First-principles data

We ran DFT (LDA) on Ca2MgNSb in P4/mmm and found that its elastic stiffness coefficient c44 is 71.10 GPa, its Poisson's ratio (Hill) is 0.177, its longitudinal sound velocity vl (polycrystalline) is 6.205 km s⁻¹, its transverse elastic wave velocity in the polycrystal is 3.888 km s⁻¹ and its Debye temperature from elastic constants is 472.3 K.